First-principles data

ωB97M-V/SMD//B3LYP-D4 run on third transition state (TS3) in the mechanism by which HCl breaks the In–Sb bond of In(OH)₂(H₂O)-SbH₂ (a cluster representing InSb) in water, 3 further explicit waters, etchant at 1 mol/L, its parts already together, a path on which the metal first binds the new group; at this point: In-Sb breaks (remark: the vibrations don't confirm a saddle) finished: In-Sb Wiberg bond order (bond to the leaving group) = 0.20